hybrid DFT (HSE06) run on an In vacancy with added H near the interface of amorphous HfO2 on amorphous In2O3, 0.8 Å into the amorphous In2O3 from interface 1 (remark: one site in one model; a metastable level; the glass itself may hold the carrier; this method missed its lab check) finished: transition level above valence band of amorphous In2O3 (0/-1) = 1.50 eV, transition level above valence band of amorphous In2O3 (-1/-2) = 1.13 eV
DFT (r2SCAN) run on α-quartz O2Si [P3221], B in an interstitial position, net spin 1 μB at charge 0 and 0 μB at charge -1, in a metastable form at charge 0 (remark: one charge is never the lowest (negative U); such values missed their lab check) finished: relaxation energy (charge 0, from the geometry of charge -1) = 1.43 eV, relaxation energy (charge -1, from the geometry of charge 0) = 1.86 eV
DFT (r2SCAN) run on HfO2 [Pca21], Ti–H complex (Ti(Hf)–H(i)), charge +1, C1 symmetry, atom: the defect's H, with 1 O, 1 Ti and 1 Hf as neighbours finished: distance H···O (to the nearest acceptor that the O-H faces) = 1.81 Å, distance O···O (to the nearest acceptor that the O-H faces) = 2.62 Å, angle O-H···O (to the nearest acceptor that the O-H faces) = 138 degrees
r²SCAN+rVV10 on rev-vdW-DF2 geometries run on adsorbate-free θ-phase TaN(0001) with Ta as the top layer, ordered monolayer of the phosphonic acid C12H27O3P (R-PO(OH)2 → RPO3H* + ½ H2, R = dodecyl) (remark: not checked against measurements; the uncoated surface has a lower, rebuilt form; a small difference, which magnifies errors; at one density or more, a head's P has sunk onto the metal, so it's no plain phosphonate; at one density or more, a packing with broken molecules is lower, so the layer may not last; at one density or more, a proton has passed between the heads, so the equation gives their average form) finished: reaction energy per added molecule (on going from 3.84 to 4.48 per nm², negative if favourable) = -3.8 eV